Simulation summary

crystal; space group; system; method; remark; log10 of the bromine solubility (atoms per host atom) at 100 °C; log10 of the bromine solubility (atoms per host atom) at 400 °C; log10 of the bromine solubility (atoms per host atom) at 800 °C
cubic Mo; Im-3m; Br(i), p(Br2) = 1 bar, compound formation neglected; RPBE on rescaled r2SCAN geometries; "not checked against measurements; the small cell strains the interstitial, raising its energy"; -119.3; -67.9; -44.0